First-principles data

Li4ICl3 (space group Pm-3m) | rSCAN (remark: doubtful: it includes the strain energy of another functional's geometry) | formation energy referenced to the Fm-3m phases of LiCl and LiI 73.25 meV per atom
ordered LiI$_{0.5}$Cl$_{0.5}$ (space group P4/mmm) | GGA-PBE (remark: doubtful: the cell and its end members may not have kept one structure) | formation energy referenced to the Fm-3m phases of LiCl and LiI 75.16 meV per atom